## CdIn2Se4 (P-42m), +1% biaxial strain in the (001) plane, other dimensions held
r2SCAN meta-GGA results
remark: doubtful
harmonic average of the effective mass of holes over crystal directions: 0.421 mₑ

## ordered Ge2.5Sn0.5N4 (Pm, #6)
DFT (PBEsol) results
remark: doubtful
harmonic average of the effective mass of holes over crystal directions: 4.306 mₑ

## thortveitite-type cadmium diarsenate (C2/m, #12)
DFT (PBEsol) results
harmonic average of the effective mass of holes over crystal directions: 1.606 mₑ

## Ba2ZrTiO6 (Amm2), -0.5% uniaxial strain along [100]
LDA+U results
harmonic average of the effective mass of holes over crystal directions: 1.323 mₑ

## Ge3Hf3N8 (P-6, #174), -2% (0001) biaxial strain
TPSS results
harmonic average of the effective mass of holes over crystal directions: 1.451 mₑ

## AlAsGa5P5 (Cm, #8), P = 1 GPa
DFT-LDA results
harmonic average of the effective mass of holes over crystal directions: 0.228 mₑ

## AlGa2InO6 (R3, #146), +1.5% (0001) biaxial strain
DFT (PBE) results
harmonic average of the effective mass of holes over crystal directions: 1.769 mₑ
E_strained − E_unstrained: 5.743 meV/atom
⟨σ∥⟩ (tension positive): 6.036 GPa

## Al3AsSb2 (I-4m2, #119)
WC results
harmonic average of the effective mass of holes over crystal directions: 0.176 mₑ

## GaInSeTe (R3m, #160)
DFT-LDA results
harmonic average of the effective mass of holes over crystal directions: 0.104 mₑ
VRH shear modulus G: 16.80 GPa
Young's modulus (Voigt–Reuss–Hill average): 42.16 GPa
elastic constant C11: 77.68 GPa
elastic constant C12: 22.12 GPa

## ordered Ge0.5Si2.5N4 (I-4, #82), +3% (110) biaxial strain
DFT (PBE) results
remark: doubtful
harmonic average of the effective mass of holes over crystal directions: 1.281 mₑ
E_strained − E_unstrained: 27.50 meV/atom

## Zn2HgSeTe2 (P3m1)
r2SCAN meta-GGA results
remark: doubtful: the gap is so narrow that the bands may be inverted
harmonic average of the effective mass of holes over crystal directions: 0.130 mₑ

## LuBiAl2O6 (R3), +2.4% biaxial strain in the (0001) plane
DFT (PBE) results
harmonic average of the effective mass of holes over crystal directions: 1.630 mₑ
E_strained − E_unstrained: 15.26 meV/atom
⟨σ∥⟩ (tension positive): 9.387 GPa